Simulation summary

When lutetium on the hafnium site adjacent to titanium on the hafnium site in monoclinic HfO₂ [No. 14] (charge +1, spin 1, about C1 symmetry, nucleus: O with 1 Ti at 1.82 Å, 1 Hf at 2.20 Å and 1 Lu at 2.26 Å, 2.59 Å from the atom with the most spin) is calculated with HSE06, the PAW-sphere p spin population of the atom is 0.077 electrons.